Simulation summary

Within DLPNO-CCSD(T)/CBS//B3LYP-D4 plus ωB97M-V/SMD solvation, the aqueous cleavage of the Si-Br bond of Si(SiH3)3-Br (a cluster model of silicon after a halogen's etch) by water (helped by HF) (3 further explicit waters, etchant at 1 mol/L, associative path) (remark: this method missed its lab check; in ωB97M-V/SMD it lies below a neighboring minimum, so is no barrier from that side) is found to have a Gibbs free energy ΔG at 25 °C of the second transition state, involving cleavage of the Si–Br bond and 2 hydrogen transfers, referenced to infinitely separated reactants of 42.2 kJ/mol. aqueous [Fe(C6H5O2)(H2O)4]²⁺ (octahedral, sextet, ligand bound by 1 phenolic O and 1 phenolic OH, protonated at coordinated phenolic O; ligand, in any protonation state: catecholate) was studied in ωB97M-V/SMD//B3LYP-D4 with no outer waters (remark: a ligand is largely a radical, so the oxidation state is only formal), where its E_HOMO equals -8.714 eV, its energy of the lowest unoccupied molecular orbital (which may be diffuse) equals -2.394 eV, its solvation energy from a continuum solvent model equals -823.9 kJ/mol and its molecular dipole moment referenced to the center of mass equals 12.86 D. Within r²SCAN, an O atom (bonded to 2 In and 1 Ga; 3.27 Å from the defect) at interstitial H (charge -1; as a hydroxyl; nearest metals Ga at 2.5 Å, In at 2.7 Å, In at 3.0 Å, In at 3.0 Å and In at 3.3 Å) in amorphous In-Ga-Zn oxide (In:Ga:Zn = 3:1:1) (remark: such values missed their lab check; a learned potential made the glass; it may ionize in a larger cell; metals trap two of the electrons, and in HSE06 such forms are almost never as stable as charge +1; includes a lasting rearrangement of the glass) is found to have a ¹⁷O NMR quadrupolar coupling parameter C_Q of -3.30 MHz and an asymmetry parameter of the nuclear quadrupole interaction of 0.69. Within HSE06-D3(BJ)//r2SCAN+rVV10 with a ωB97M-V cluster correction, the reaction Ga(CH3)3(g) + H* → Ga(CH3)2* + CH4(g) (exchange with a surface group; the two bonds swap partners) at a surface Si atom on H-Si(110) surface (lateral cell size 1.25 nm²) (remark: not checked against measurements) is found to have a barrier height ΔE‡ referenced to the adsorbed reactant state of 1.58 eV, an E(TS) − E(separated reactants) of 1.12 eV, an activation barrier for the reverse reaction, starting from the adsorbed products of 2.07 eV and a largest energy rise from any state to any later state along the reaction coordinate, including product desorption of 1.58 eV. Within r2SCAN-D4//PBE0-D3(BJ), the gas-phase reaction Ti(C5Me5)(OtBu)3 → Ti(C5Me5)(OH)(OtBu)2 + Me2C=CH2 (remark: not checked against measurements) is found to have a single-step enthalpy barrier at 298 K of 204.4 kJ/mol. A Ga atom (bonded to 4 O; 3.74 Å from the defect) at interstitial H (charge +1; as a hydroxyl; nearest metals In at 2.6 Å, In at 2.6 Å, In at 2.9 Å, Ga at 3.1 Å and In at 3.1 Å) in underdense amorphous InGaZnO4 of density 5.24 g/cm³ was studied in LAK on r2SCAN geometries (remark: such values missed their lab check; a learned potential made the glass), where its ⁷¹Ga quadrupole coupling constant (C_Q) equals -18.6 MHz. Within RPBE//rev-vdW-DF2, c-[CH(O)CH2CH2CHCHCH2CH2CH]* + O* → c-[CCH2CH2CH(O)CHCH2CH2CH]* + OH* on Rh(211) (remark: not checked against measurements) is found to have a ΔE_rxn (species adsorbed separately) of -0.35 eV. Within PBE0-D3(BJ)//ωB97X-D3(BJ), the OCH2CF3 + H⁺ + 2e⁻ channel in the electron ionization of gas-phase CF3CH2OH (parent molecule: 2,2,2-trifluoroethanol) is found to have a thermochemical onset at 0 K of 17.95 eV.